According to vdW-DF2, a neutral Li interstitial in Ba3Ti2MnO9 (P-3m1) (45-atom cell) has a total magnetic moment per cell of 9.979 μB and a maximum site-projected spin moment of 3.409 μB.

At the N12 level, Na-site Hg (Hg_Na) (site 3 of 3) in InNa3Cl6 (R3) (1-in-9 replacement) (remark: doubtful: the moment doesn't fit the electron count, so bands are partly filled on this k-mesh) shows a total magnetic moment per cell of 0.778 μB and a maximum site-projected spin moment of 0.315 μB.